DFT results

Within r2SCAN+rVV10, tetrakis(dimethylamido)hafnium adsorbed on a full inhibitor layer of iodoethane (bound by EtI → C2H5* + I*; 1.7 per nm²), less one molecule per cell, on a-HfO2 (6.7 OH/nm²) (in-plane cell area 1.19 nm²) (remark: one patch of a glass that a learned potential made) is found to have a closest N···H contact, N of the molecule to H of the surface of 1.72 Å, a closest N···Hf contact, N of the molecule to Hf of the surface of 2.38 Å, a closest Hf···O contact, Hf of the molecule to O of the surface of 2.29 Å, a Δz of the precursor's Hf from the undisturbed layer's top heavy atom, positive above it of -0.8 Å and a net Bader charge on the adsorbed molecule of 0.10 e.

Tetrakis(dimethylamido)titanium adsorbed on a full inhibitor layer of (dimethylamino)trimethylsilane (bound by SiMe3(NMe2) + H* → SiC3H9* + C2H7N; 3.4 per nm²), less one molecule per cell, on a-TiO2 (4.1 OH/nm²) (in-plane cell area 1.46 nm²) was studied in r2SCAN+rVV10 (remark: one patch of a glass that a learned potential made), where its closest N···H contact, N of the molecule to H of the surface equals 1.70 Å, its Δz of the precursor's Ti from the undisturbed layer's top heavy atom, positive above it equals 0.5 Å and its net Bader charge on the adsorbed molecule equals 0.08 e.

Within r2SCAN+rVV10, aniline adsorbed on α-cristobalite SiO2(101) surface with a single-silanol density of 4.9 nm⁻² (in-plane cell area 1.63 nm²) is found to have a closest N···H contact, N of the molecule to H of the surface of 1.89 Å, a closest H···O contact, H of the molecule to O of the surface of 2.09 Å and a net Bader charge on the adsorbed molecule of 0.07 e.

Within r2SCAN+rVV10, pentakis(dimethylamido)tantalum adsorbed on amorphous Si3N4 surface with 4.3 NH2 nm⁻² and 4.3 NH nm⁻² (in-plane cell area 1.16 nm²) (remark: one patch of a glass that a learned potential made; the slab has a lower form) is found to have a closest N···H contact, N of the molecule to H of the surface of 2.37 Å and a net Bader charge on the adsorbed molecule of -0.01 e.